{"compound": "Y3Al5O12", "space_group": "Ia-3d", "system": "on the lattice of Y3Fe5O12", "expt.": "unstrained Y3Al5O12 (garnet, Ia-3d): optical gap = 6.2 eV (approximate, ultraviolet absorption)", "method": "hybrid DFT (HSE06)", "calculated Eg (direct) [eV]": 6.113}
{"compound": "C5H10N2Te2", "space_group": "C2/c", "method": "r2SCANh", "calculated Eg (direct) [eV]": 2.125}
{"compound": "Ge2H6O2S", "space_group": "Cmcm", "system": "-2.25% axial strain along [010] at fixed cross-section", "method": "PBEsol+D3(BJ)", "calculated Eg (direct) [eV]": 3.080}
{"compound": "indium orthovanadate", "space_group": "I41/a", "method": "hybrid DFT (HSE06)", "calculated Eg (direct) [eV]": 3.347, "harmonic mean of the directional hole effective masses [mₑ]": 1.767}
{"compound": "ordered GaAs0.2Sb0.8", "space_group": "I-4", "system": "under biaxial strain of +0.75% in the (110) plane", "expt.": "unstrained GaAs0.2Sb0.8 (alloy, F-43m): band gap = 0.68 eV (polycrystal, 300 K, optical)", "method": "DFT (r2SCAN)", "calculated Eg (direct) [eV]": 0.320}
{"compound": "LaFI2", "space_group": "R3m", "method": "HSE06+D3", "calculated Eg (direct) [eV]": 3.775, "harmonic mean of the directional hole effective masses [mₑ]": 0.733}
{"compound": "C4H8N2O2Se", "space_group": "P-1", "method": "evGW@r2SCAN", "calculated Eg (direct) [eV]": 5.836}
{"compound": "Cu2SiS3", "space_group": "Cc", "system": "with the lattice vectors of Cu2SiSe3", "method": "hybrid DFT (HSE06)", "calculated Eg (direct) [eV]": 2.529}
{"compound": "Hg2Zn2SeTe3", "space_group": "P-4m2", "method": "DFT (r2SCAN)", "calculated Eg (direct) [eV]": 0.224}
{"compound": "bismuth oxysulphide", "space_group": "Pnnm", "system": "(100)-plane biaxial strain: +1.5%, cell clamped out of plane", "method": "r2SCANh", "calculated Eg (direct) [eV]": 2.123}
{"compound": "Sb4TeSe3Cl4", "space_group": "P3m1", "system": "-2.4% biaxial strain in the (0001) plane, other dimensions held", "method": "DD-RSH-CAM", "calculated Eg (direct) [eV]": 1.768}
{"compound": "ordered TiSi0.5Ge0.5O4", "space_group": "I-4m2", "method": "ωB97X", "calculated Eg (direct) [eV]": 9.582, "median optical excitation energy [eV]": 13.75}
{"compound": "Mo2SnHfO10", "space_group": "P-1", "method": "hybrid DFT (HSE06)", "calculated Eg (direct) [eV]": 4.609}
{"compound": "stannic oxide", "space_group": "P21", "expt.": "SnO2 (rutile, P42/mnm): band gap = 3.6 eV (direct, low temperature)", "method": "DD-RSH-CAM", "calculated Eg (direct) [eV]": 5.672}
{"compound": "Zn5Cd2S5Se2", "space_group": "R3m", "method": "hybrid DFT (HSE06)", "calculated Eg (direct) [eV]": 2.432}
{"compound": "SrKSiO3F", "space_group": "P-6m2", "system": "with the lattice vectors of KSrCO3F", "method": "B3LYP", "calculated Eg (direct) [eV]": 4.813}